Calculated properties

PBE gives a GeSi3C3Sn(11-20) slab (P3m1, No. 156) (6.8 Å thick film) an IP of 4.56 eV.

HSEsol gives a CdHgSeTe(11-20) slab (P3m1, No. 156) (9.1 Å thick film) an IP of 5.90 eV.

rev-vdW-DF2 gives a two-dimensional (2D) nanosheet of Si3H (P-3m1, No. 164) (2 monolayers) a computed band-gap energy of 0.88 eV.

WC predicts that alpha-lanthanum disulfide has a computed widest band gap in the vicinity of the Fermi level of 0.268 eV and a computed occupied-unoccupied gap of 0.268 eV.

LDA gives an YSc2InN4(100) slab (I4/mmm, No. 139) (11.6 Å thick film) an electron affinity of 3.27 eV.

PBE predicts that a neutral interstitial Cu atom in Ge3C (P63mc, No. 186) (32-atom simulation cell) has an average DOS within approximately ±0.4 eV of the Fermi level of 0.207 states/eV per atom.

optB88-vdW gives a neutral Au vacancy in SrAu2O4 (I41/a) (28-atom cell) a net μ_spin per cell of 3 μB and a maximum local spin moment of 0.562 μB.

LDA gives a Na3As-type rubidium arsenide(0001) slab (P63/mmc, No. 194) (10.9 Å thick film) (remark: doubtful: it includes the strain energy of another functional's geometry) a surface energy σ of 0.25 J/m².

PBEsol predicts that a neutral Ge vacancy (site 2 of 2) in Ge3Si3N8 (C2, No. 5) (28-atom simulation cell) has a net μ_spin per cell of 4 μB.

PBEsol gives the (11-20) surface of AgGaNBr (R3m) (5.0 Å film) an IP of 5.52 eV.

PBE+D3(BJ) gives a two-dimensional (2D) nanosheet of NbSSe (P63mc, No. 186) (layer number N = 1) a cleavage energy of 0.54 J/m².

PBE predicts that an Al5P4As(100) slab (I-4, No. 82) (8.8 Å thick film) has a surface energy σ of 1.42 J/m².

r2SCAN gives ZrHf2TiN4 (Cm, No. 8) an average DOS within approximately ±0.4 eV of the Fermi level of 0.350 states/eV per atom.

PBEsol gives a slab model of the (001) surface of table salt (~14 Å thick, outermost Na replaced by K) a mean nearest-neighbour distance of 2.802 Å, a distance between the outermost atomic planes of 11.72 Å and a substituent–host nearest-neighbor distance in the film of 2.809 Å.

r2SCAN gives a C49 titanium disilicide(001) slab (Cmcm, No. 63) (8.9 Å thick film) a mean nearest-neighbour distance of 2.462 Å, a vertical distance between the film's topmost and bottommost nuclei of 7.366 Å and a shortest interatomic distance of 2.345 Å.

PET-OMat-S (machine-learned potential) gives the (010) surface of ZrTiO4 (P21/m) (3.6 Å film) a surface energy σ of 0.46 J/m².

PBEsol predicts that a neutral O vacancy (site 6 of 8) in HfTi3O8 (Pm) (24-atom cell, from the pure elements) has a formation enthalpy of 6.31 eV.

HSE03 gives W2Mo2S7Se (Pm) a computed widest band gap in the vicinity of the Fermi level of 1.156 eV and a computed occupied-unoccupied gap of 1.156 eV.

vdW-DF2 gives Zr2CO (P4/mmm) an average DOS within approximately ±0.4 eV of the Fermi level of 0.377 states/eV per atom.

revPBE+D3(BJ) predicts that a zinc silicon nitride(11-20) slab (P3m1, No. 156) (7.6 Å thick film) has an electron affinity of 3.91 eV.

PBEsol gives an elemental silver(11-20) slab (R-3m, No. 166) (5.7 Å thick film) a work function of 4.25 eV. As measured, Ag (phase not stated) has a work function of 4.3 eV (in vacuum).

PET-MAD-S 1.6 (machine-learned potential) predicts that Ag2CuSn (Pmmn, No. 59) has a lowest zone-center optical phonon frequency (negative if imaginary) of 49.51 cm⁻¹.

PET-OMat-S (machine-learned potential) predicts that a neutral Al-on-Ru antisite in RuNiAgAl2 (I4mm, No. 107) (25-site supercell, all Δμ = 0 relative to the elemental phases) has a formation enthalpy of -0.12 eV.

PET-OMat-S (machine-learned potential) predicts that a CoNiSi2(010) slab (Pmc21, No. 26) (11.7 Å thick film) has a surface energy σ of 2.90 J/m².